a-GaZnO (Ga:Zn = 1:2), O atom (bonded to 4 Zn; 3.27 Å from the defect) at an O vacancy (charge 0; the missing O was bonded to 2 Ga and 1 Zn; nearest metals Ga at 1.5 Å, Ga at 1.6 Å, Zn at 2.0 Å, Zn at 2.7 Å and Zn at 3.6 Å) / r²SCAN (remark: such values missed their lab check; a learned potential made the glass) / C_Q (e²qQ/h) of ¹⁷O: 3.89 MHz / quadrupolar asymmetry parameter η$_{Q}$: 0.32
methylated a-SiO$_{2}$ (SiOCH model) with 2.8 Si-CH$_{3}$ and 1.4 OH per nm², reaction benzotriazole → C6H4N3* + H* (by N-H scission, opening one of the surface's Si-O bonds), 1.45 nm² cell / r²SCAN+rVV10 (remark: one patch of a glass that a learned potential made; the slab may have a lower form) / d_H-O (new bond, product state): 0.99 Å / d_N-Si (new bond, product state): 1.83 Å
Pca2_1-phase HfO$_{2}$(010), polar axis c, with water at a chemical potential of -1.5 eV from a free molecule's energy at 0 K, lowest termination found / r²SCAN+rVV10 (remark: this method missed its lab check) / surface energy: 1.69 J/m²
sellaite (MgF$_{2}$), Mg-site Sc / r²SCAN with HSE06 band edges (remark: less sure for a partly filled d or f shell; the host's gap may be too narrow; this method missed its lab check) / transition level ε(+1/0) measured from the VBM: 7.69 eV / transition level ε(+1/0) measured down from the CBM: 1.78 eV
amorphous InGaZnO$_{4}$ with a low mass density of 4.75 g cm⁻³, In atom (neighbours O at 2.07, 2.16, 2.20, 2.27, 2.27 and 2.31 Å; nearest metal Ga at 2.99 Å), defect-free, quenched sample 5 / r²SCAN ΔSCF (remark: not checked against measurements; a learned potential made the glass) / ΔE$_{B}$(In 3d) with respect to the pristine-film In average: -0.14 eV
N$_{2}$H$_{4}$ on a single free h-BN sheet, coverage 0.74 per nm², intact / r²SCAN+rVV10 / smallest interatomic distance between non-bonded adsorbate N and surface B atoms: 3.00 Å / largest change in N–H bond distance upon adsorption: 0.002 Å / largest-magnitude change in N-N bond length on adsorption (signed): -0.001 Å
amorphous In-Ga-Zn oxide (In:Ga:Zn = 4:1:1), O atom (neighbours Ga at 1.92 Å (which has 4 O), Ga at 1.96 Å (5 O), Zn at 1.99 Å (4 O), In at 2.27 Å (6 O)), defect-free, quenched sample 4, 1 eV broadening, energy scale calibrated to ZnO's measured peak / LAK with a full core hole on r²SCAN geometries (remark: not checked against measurements; a learned potential made the glass) / cross section at the 1st of 2 maxima in the O K-edge NEXAFS spectrum: 1.05 Mb / O K-edge XAS peak cross-section (peak 2 of 2): 1.16 Mb
Rh$_{5}$B$_{4}$ (P6$_{3}$/mmc), r2SCAN structure / r²SCAN / areal ballistic conductance for transport normal to the (0001) plane: 0.478 ×10¹⁵ S/m² / areal ballistic conductance for transport normal to the (10-10) plane: 0.453 ×10¹⁵ S/m² / areal ballistic conductance for transport normal to the (11-20) plane: 0.460 ×10¹⁵ S/m² / areal ballistic conductance for transport normal to the (10-11) plane: 0.456 ×10¹⁵ S/m²
the reaction Rh(CH2CHCH2)3* + O* → Rh(CH2CHCH2)2(CH2CHCH)* + OH* on Rh(211) / optB88-vdW//rev-vdW-DF2 (remark: this method puts whole depositions too far uphill) / reaction energy relative to isolated adsorbed species, without coadsorbate interactions: -0.59 eV
gas-phase reaction CH3C(CH2)OH → CH2CCH2 + H2O / PBE0-D3(BJ) (remark: not checked against measurements) / ΔH$_{rxn}$ at 298 K: 131.0 kJ mol⁻¹ / reaction entropy ΔS at T = 298 K and p = 1 bar: 144 J/(mol K)
IrAl (Pm-3m), isolated 4.02 nm thick (110) slab, 19 atomic layers, 300 K, current along [1-10] / r²SCAN (remark: not checked against measurements) / ballistic conductance per width G/W at -0.2 eV relative to the Fermi level: 13.0 G₀/nm / ballistic conductance per width G/W at -0.1 eV relative to the Fermi level: 13.6 G₀/nm / ballistic conductance per width G/W at +0.1 eV relative to the Fermi level: 14.0 G₀/nm / ballistic conductance per width G/W at +0.2 eV relative to the Fermi level: 15.7 G₀/nm
acid dissociation [Cu(C$_{6}$H$_{4}$O$_{2}$)(H$_{2}$O)$_{2}$] ⇌ [Cu(C$_{6}$H$_{4}$O$_{2}$)(OH)(H$_{2}$O)]⁻ + H⁺ in water, ligand, in any protonation state: catecholate / r²SCAN-D4/SMD//B3LYP-D4 with 12 explicit outer waters (remark: the same calculation in ωB97M-V/SMD missed its lab check; the method's mean absolute error on like measurements is 2.6 log units; a ligand is largely a radical, so the oxidation state is only formal) / pKa value at 25 °C: 1.3
an isolated pair of neutral Ca and W atoms, lowest electronic state found, relative to the separate atoms / scalar-relativistic ωB97M-V (remark: not checked against measurements) / E$_{int}$ at R = 0.3 Å: 8435.3 eV / E$_{int}$ at R = 0.35 Å: 5631.1 eV / E$_{int}$ at R = 0.4 Å: 3865.8 eV / E$_{int}$ at R = 0.45 Å: 2704.1 eV / E$_{int}$ at R = 0.5 Å: 1937.8 eV / E$_{int}$ at R = 0.6 Å: 1067.2 eV
adsorbed MoO$_{2}$Cl$_{2}$ on a bare β-Ga$_{2}$O$_{3}$ (010) surface, coverage 0.73 per nm², intact / r²SCAN+rVV10 (remark: the surface is metastable, as it has a lower form; at best metastable, as a reacted form is lower in r2SCAN+rVV10) / Bader charge on the adsorbate (net, positive for electron loss): -0.12 e / vacuum energy level shift on adsorption: 0.44 eV
Si(100)-(2×1), with one F on each dimer atom, etch step (*Si)2SiF2 + F(g) → (*Si)SiF3 + *Si• (F• breaking the Si-Si back bond; once the site has reacted with 1 F2), 1.18 nm² cell / r²SCAN+rVV10 (remark: not checked against measurements; its electronic state is in doubt) / E(product) − E(separated reactants): -4.11 eV
amorphous InGaZnO_x (In/Ga/Zn molar ratio 1/2/1), O atom (neighbours Ga at 1.86 Å (which has 5 O), Zn at 1.88 Å (4 O), In at 2.20 Å (5 O); 3.08 Å from the defect) at an O vacancy (charge 0; the missing O was bonded to 3 In; nearest metals In at 1.8 Å, In at 2.0 Å, In at 2.6 Å, Ga at 3.4 Å and Ga at 4.0 Å) / HSE06 ΔSCF on r²SCAN geometries (remark: not checked against measurements; a learned potential made the glass; includes a lasting rearrangement of the glass) / ΔE$_{B}$(O 1s) with respect to the pristine-film O average: -1.20 eV